Co1 Ge1 Mo2 (#216)
functional: r²SCAN
formation energy: 0.14 eV per atom

ErPdAs (F-43m)
functional: MS-B86bl
formation energy: -1.13 eV per atom